Simulation summary

rhombohedral Sr2Pd2Au15 [R-3m, #166] by DFT-r2SCAN -> resistivity × MFP, worst axis 19.0 ×10⁻¹⁶ Ω m²
cubic ordered Hf0.5Ti0.5Fe2 [F-43m, #216] by DFT-r2SCAN -> bare intraband plasma frequency ħω_p 4.01 eV, lowest plasmon excitation energy 9.47 eV, plasmonic figure of merit −ε′/ε″ at 633 nm 0.05, solar absorptance α_s (opaque) 40 %, luminous transmittance T_lum for a 10 nm thin film 15 %, mean interband ε″ (800–2500 nm) 34
hexagonal ZrAu5 [P-62m, #189] by DFT-r2SCAN -> real permittivity ε′ at 633 nm 6.1, absorptive part ε_2 of the complex permittivity for 633 nm light 17
Zr2V2Co15 [R-3m] by DFT-r2SCAN -> μ_Zr -0.39 Bohr magnetons, μ_V -0.46 Bohr magnetons
monoclinic K2BaUI8 [P2/m, #10] by r2SCAN+U -> V_zz(K) 1.22 ×10²¹ V/m², asymmetry parameter of the electric field gradient at K 0.19, magnitude of C_Q(K) 1.78 MHz, K NQR frequency ν_NQR (highest line) 0.895 MHz, V_zz(Ba) -12.5 ×10²¹ V/m², asymmetry parameter of the electric field gradient at Ba 0.59
triclinic C32H30Mn2N2O10 [P-1, #2] by r2SCAN+rVV10 shifted to the HSE06 gap -> long-wavelength index of refraction 1.74, ion-clamped dielectric constant 3.02, RI at 589 nm 1.78, static electronic birefringence 0.315, birefringence at 589 nm 0.369, direct absorption onset at α = 1 μm⁻¹ 2.63 eV
tetragonal Eu2PtN2 [I4/mmm, #139] by DFT-r2SCAN -> average volume per atom 16 A^3/atom
triclinic Mg4In3Bi2 [P-1, #2] by r2SCAN+rVV10 -> bare intraband plasma frequency ħω_p 5.47 eV, unscreened plasma energy (minimum over polarisation directions) 4.76 eV, lowest plasmon excitation energy 11.85 eV, plasmonic figure of merit −ε′/ε″ at 633 nm 1.0, solar absorptance α_s (opaque) 22 %, luminous transmittance T_lum for a 10 nm thin film 16 %